DFT results

Compound	Symmetry	System	Functional	Remark	Density of states N(E) averaged over approximately EF ± 0.2 eV [states/eV per atom]
(11-20)-oriented Au2Cu2Sn3Bi surface	#156	8.6 Å thin film	LDA	doubtful	0.419
W5Mo3	R32	(10-10) surface, 8.2 Å film	PBEsol	-	0.984